{"compound": "Li2ThF6", "space_group": "P321, trigonal", "method": "PBE0", "calculated bandgap [eV]": 10.11}
{"compound": "TaRe2SiN2", "space_group": "P-3m1, trigonal", "method": "DFT-r2SCAN", "volume per atom [Å^3/atom]": 12.8}
{"compound": "LiPtAl2", "space_group": "Fm-3m, cubic", "method": "DFT-r2SCAN", "ρ [g/cm^3]": 7.69, "energy above the convex hull of competing phases [meV per atom]": -23, "cohesive energy (E_coh) [eV per atom]": 4.50, "electronic DOS g(EF) [per eV per atom]": 0.23}
{"compound": "Gd2TeS2", "space_group": "P-3m1, trigonal", "method": "r2SCAN+D3", "calculated Eg^dir [eV]": 2.05}
{"compound": "VBr5", "space_group": "C2/m, monoclinic", "method": "DFT-HSE06", "calculated Eg^dir [eV]": 1.38}
{"compound": "NaHfON", "space_group": "R-3m, rhombohedral", "method": "DFT-HSE06", "calculated Eg^dir [eV]": 5.13}
{"compound": "Cs3LaF6", "space_group": "C2/m, monoclinic", "method": "DFT-r2SCAN", "ΔEf [eV per atom]": -3.51}
{"compound": "Rb2MnCl5", "space_group": "P4/mmm", "method": "r2SCAN linear response, mean field", "molecular-field Néel point from a linear-response calculation [K]": 251}